Simulation summary

- NH3 on fluorinated α-Al2O3(0001), terminal F density 5.1 nm⁻², bridging F density 5.1 nm⁻², adsorbed without dissociation, 0.73/nm²: rev-vdW-DF2//r2SCAN+rVV10 (remark: not checked against measurements; a bond of the surface opens) adsorption energy (negative if bound) -1.55 eV
- bulk SiGe (F-43m) in which 3.12% of the germanium sites are occupied by nitrogen (impurity density 7.3×10²⁰ cm⁻³), long-range-ordered alloy, periodic impurities in the neutral charge state, lattice vectors from r2SCAN before doping, defect point group 3m, SOC off: LAK on r2SCAN geometries (remark: not checked against measurements) shift of the valence band edge on doping (aligned at the host's cores) -0.041 eV, spectral weight kept by the valence band edge 89 %, share of the valence band edge on N 1.5 %, spin splitting of the valence band edge (minority minus majority) -0.016 eV
- bare AlN(10-10), recoil ejection of N from the surface, kick along the outward normal to the N atom, which has 3 N-Al bonds to the surface and is outermost, 0.93 nm² cell at 0 K, one trajectory after a recoil of 11.28 eV: r2SCAN molecular dynamics force pulling the N back (at 51.02 fs) 0.73 eV/Å, force pulling the N back (at 61.87 fs) 0.40 eV/Å, force pulling the N back (at 75.2 fs) 0.21 eV/Å
- CpTiCl3* + AlI2* → CpTiCl2* + AlClI2* on the Al-terminated Al3Ti(110) surface: rev-vdW-DF2 (remark: this method missed its lab check; the program warned about an electronic state; the path may rise further; only an estimate, as no saddle converged) activation barrier from the separately adsorbed reactants 0.15 eV
- dissociative (e,2e) reaction of gas-phase NiPr2 leading to neutral (CH3)2CHNC(CH3)2 and the H⁺ ion, parent molecule: diisopropylaminyl radical: ωB97M-V//ωB97X-D3(BJ) (remark: not checked against measurements) thermochemical threshold energy at 0 K 14.65 eV
- zinc telluride (ZnTe) (space group F-43m, no. 216), sodium interstitial: r2SCAN+rVV10 with HSE06 band edges (remark: a lower state may be missing) highest stable charge 1 e, lowest stable charge 0.00 e
- H-containing amorphous SiOCN (11 at.% H, simulated as Si40O40N18C10H14), one He atom, static structure, most stable location in one simulation box, center-to-nearest-atom distance in undisturbed glass: 2.91 Å, shortest contact: He···H 2.92 Å: r2SCAN+rVV10 (remark: the glass is a bond-switching model) harmonic wavenumber of the guest with the glass held still (highest mode) 70 cm-1, harmonic wavenumber of the guest with the glass held still (2nd highest mode) 70 cm-1
- Si(111), with one OH on each top Si atom, reaction O-H* + MoO2Cl2 → O-MoO2Cl* + HCl (first ligand exchange), cell cross-section 1.15 nm² parallel to the surface: rev-vdW-DF2//r2SCAN+rVV10 (remark: r2SCAN+rVV10 missed its lab check on barriers) activation barrier (from the adsorbed state) 0.81 eV, transition-state energy (relative to the separated reactants) -0.03 eV, reverse barrier (from the adsorbed products) 0.67 eV, overall barrier (largest rise from any state to a later one, desorption included) 0.81 eV